Q: What does DFT (r2SCAN) give for NbW2Ta in P2/m?
A: The lattice constant a is 2.805 Å, the lattice constant b is 4.554 Å, the lattice constant c is 5.340 Å, the density is 15.85 g/cm³, the mean distance to the nearest neighbour is 2.787 Å and the β of the conventional cell is 99.89 °.

Task: estimate the DFT-PBE result for Si (at 3 GPa).
Answer: lattice constant a 5.412 Å, density 2.354 g/cm³ and mean distance to the nearest neighbour 2.343 Å
Experimentally, Si (diamond, Fd-3m) at ambient pressure has a = 5.43 Å (300 K) and a density of 2.34 g/cm³ (theoretical (fully dense)).

Task: estimate the DFT-PBEsol result for Hf3Ru3BiAsP in P-6 (at 10 GPa).
Answer: lattice constant a 6.562 Å, lattice constant c 3.831 Å, density 13.41 g/cm³, mean distance to the nearest neighbour 2.513 Å, shortest distance from P to its first shell of neighbours 2.393 Å and longest distance from P to its first shell of neighbours 2.624 Å

Task: estimate the DFT (LDA) result for Li2AgBi in Fm-3m, No. 225.
Answer: lattice constant a 6.501 Å, density 7.996 g/cm³ and mean distance to the nearest neighbour 2.815 Å

Q: What does DFT-PBEsol give for ordered Al2Sn0.5Si0.5O5 in Amm2, No. 38?
A: The lattice constant a is 9.647 Å, the lattice constant b is 3.582 Å, the lattice constant c is 9.399 Å, the density is 4.241 g/cm³ and the mean distance to the nearest neighbour is 1.831 Å.

Task: estimate the DFT-PBEsol result for CuFeMn2O6 in R3, No. 146.
Answer: lattice constant a 4.881 Å, lattice constant c 13.70 Å, density 5.734 g/cm³ and mean distance to the nearest neighbour 1.880 Å

Task: estimate the DFT (r2SCAN) result for ordered Mg0.125Zn0.875S0.75Se0.25 in P3m1, No. 156 (-1.5% biaxial strain in the (0001) plane).
Answer: lattice constant a 3.822 Å, lattice constant c 25.63 Å, density 4.261 g/cm³, mean distance to the nearest neighbour 2.342 Å, shortest distance from Zn to its first shell of neighbours 2.319 Å and longest distance from Zn to its first shell of neighbours 2.445 Å

Task: estimate the DFT-PBEsol result for InBPAs in P3m1, No. 156.
Answer: lattice constant a 3.712 Å, lattice constant c 6.393 Å, density 5.040 g/cm³, mean distance to the nearest neighbour 2.148 Å, shortest distance from In to its first shell of neighbours 2.448 Å and longest distance from In to its first shell of neighbours 2.606 Å

Q: What does DFT-PBE give for InAl4BN6 in Cm, No. 8 (at 3 GPa)?
A: The lattice constant a is 11.40 Å, the lattice constant b is 3.111 Å, the lattice constant c is 7.363 Å, the density is 4.181 g/cm³, the mean distance to the nearest neighbour is 1.806 Å and the mean distance from the In site to its 4 nearest neighbours is 2.096 Å.

Task: estimate the DFT (r2SCAN) result for Ba2SrSi6N2O12 in P3 (at 6 GPa).
Answer: lattice constant a 7.367 Å, lattice constant c 6.143 Å, density 4.317 g/cm³, mean distance to the nearest neighbour 1.752 Å, shortest distance from Si to its first shell of neighbours 1.577 Å and longest distance from Si to its first shell of neighbours 1.719 Å

Task: estimate the DFT-PBEsol result for ordered Sc0.4In0.2Al0.4N in R-3m, No. 166 (+2% uniaxial strain along [0001]).
Answer: lattice constant a 3.079 Å, lattice constant c 38.30 Å, density 5.207 g/cm³, mean distance to the nearest neighbour 2.166 Å, shortest distance from Sc to its first shell of neighbours 2.199 Å and longest distance from Sc to its first shell of neighbours 2.224 Å

Task: estimate the PBE+D3(BJ) result for NbW3S7Se in Cm, No. 8 (-2% uniaxial strain along [100]).
Answer: lattice constant a 24.29 Å, lattice constant b 3.210 Å, lattice constant c 5.560 Å, density 7.432 g/cm³, mean distance to the nearest neighbour 2.420 Å and shortest distance from W to its first shell of neighbours 2.401 Å

Q: What does DFT-PBEsol give for GaB3N2P2 in Amm2, No. 38?
A: The lattice constant a is 3.064 Å, the lattice constant b is 6.120 Å, the lattice constant c is 8.819 Å, the density is 3.858 g/cm³, the mean distance to the nearest neighbour is 1.768 Å and the shortest distance from N to its first shell of neighbours is 1.619 Å.

Task: estimate the rVV10 result for PbMnCl6 in Pmma, No. 51.
Answer: lattice constant a 6.444 Å, lattice constant b 10.76 Å, lattice constant c 6.160 Å, density 3.693 g/cm³ and mean distance to the nearest neighbour 2.597 Å

Task: estimate the DFT-PBEsol result for TiNbGeSi3 in C2, No. 5 (+0.5% uniaxial strain along [100]).
Answer: lattice constant a 4.849 Å, lattice constant b 8.329 Å, lattice constant c 4.946 Å, density 5.671 g/cm³, mean distance to the nearest neighbour 2.557 Å and shortest distance from Si to its first shell of neighbours 2.541 Å

Q: What does PBE+D3(BJ) give for ordered In0.5Ga0.5Se in P-6m2, No. 187?
A: The lattice constant a is 3.896 Å, the lattice constant c is 16.37 Å, the density is 5.288 g/cm³ and the mean distance to the nearest neighbour is 2.557 Å.

Task: estimate the rev-vdW-DF2 result for WZrS3Se in P3m1, No. 156.
Answer: lattice constant a 3.473 Å, lattice constant c 11.95 Å, density 5.991 g/cm³, mean distance to the nearest neighbour 2.516 Å, shortest distance from W to its first shell of neighbours 2.449 Å and longest distance from W to its first shell of neighbours 2.592 Å

Q: What does DFT-PBE give for YInGa4N6 in Cm, No. 8 (+2.4% biaxial strain in the (010) plane)?
A: The lattice constant a is 6.002 Å, the lattice constant b is 9.997 Å, the lattice constant c is 5.483 Å, the density is 5.720 g/cm³, the mean distance to the nearest neighbour is 2.028 Å and the shortest distance from Y to its first shell of neighbours is 2.268 Å.

Q: What does DFT-PBE give for YLuO3 in P3m1, No. 156 (P3m1 order with 33% unlike pairs)?
A: The lattice constant a is 3.637 Å, the lattice constant c is 17.59 Å, the density is 7.709 g/cm³ and the mean distance to the nearest neighbour is 2.260 Å.

Q: What does DFT-PBEsol give for an atomically thin sheet of ordered InSe0.5S0.5?
A: The lattice constant a is 3.914 Å, the mean distance to the nearest neighbour is 2.577 Å and the height between the outermost atoms is 5.246 Å.

Q: What does DFT-PBEsol give for ordered Hf0.25Ti0.75O2 in Cm, No. 8?
A: The lattice constant a is 12.49 Å, the lattice constant b is 3.834 Å, the lattice constant c is 8.722 Å, the density is 4.996 g/cm³, the mean distance to the nearest neighbour is 1.855 Å and the β of the conventional cell is 134.3 °.

Task: estimate the DFT-PBE result for ReRh in P4/mmm, No. 123 (-1% uniaxial strain along [110]).
Answer: lattice constant a 2.688 Å, lattice constant c 3.967 Å, density 16.76 g/cm³, mean distance to the nearest neighbour 2.688 Å, shortest distance from Re to its first shell of neighbours 2.688 Å and longest distance from Re to its first shell of neighbours 2.757 Å

Q: What does DFT-PBEsol give for ordered MnSe0.5Te0.5 in Cm, No. 8?
A: The lattice constant a is 7.148 Å, the lattice constant b is 4.219 Å, the lattice constant c is 7.060 Å, the density is 5.164 g/cm³, the mean distance to the nearest neighbour is 2.501 Å and the β of the conventional cell is 107.1 °.

Task: estimate the DFT-PBEsol result for KLaTi2O6 in I-42m (-1.5% biaxial strain in the (001) plane).
Answer: lattice constant a 5.381 Å, lattice constant c 7.939 Å, density 5.342 g/cm³, mean distance to the nearest neighbour 2.065 Å, shortest distance from La to its first shell of neighbours 2.465 Å and longest distance from La to its first shell of neighbours 3.042 Å